{"compound": "TaAcO4(10-2) slab", "space_group": "P21/c", "method": "r2SCAN", "E_surf [J/m^2]": 0.98}
{"compound": "NbBiNa2O6", "space_group": "R-3", "method": "r2SCAN", "magnetic moment [μB per atom]": 0.00}
{"compound": "Nb4Cu5Rb7O4Te12", "space_group": "P42/mcm", "method": "r2SCAN", "magnetic moment [μB per atom]": 0.00}
{"compound": "Nb2O5", "space_group": "Pnma", "measured": "Nb2O5 (phase not stated): band gap = 3.4 eV (approximate)", "method": "HSE06", "computed band gap [eV]": 4.34}